Task: estimate the r2SCAN+rVV10 result for SiC (P-6m2).
Answer: lattice constant a 3.079 Å, lattice constant c 6.827 Å, density 2.376 g/cm³, mean distance to the nearest neighbour 1.778 Å, shortest distance from Si to its first shell of neighbours 1.778 Å and longest distance from Si to its first shell of neighbours 1.778 Å
In the lab, SiC (phase not stated) shows a density of 3.21 g/cm³ (pore-free).